Simulation summary

crystal; method; shortest interfacial C–Ru bond, adsorbate C to surface Ru [Å]; longest intra-adsorbate C-C bond length [Å]
CH2CHCHCHCHCH ring adsorbed on Ru(10-11); rev-vdW-DF2; 2.13; 1.51